Calculated properties

1. Ta<sub>3</sub>TiMo<sub>2</sub>Pt<sub>2</sub> (space group I4mm, tetragonal): HSEsol (remark: doubtful: the cell and its end members may not have kept one structure) energy of mixing from Ti2MoPt and Ta2MoPt in the P4/mmm structure -13.23 meV/atom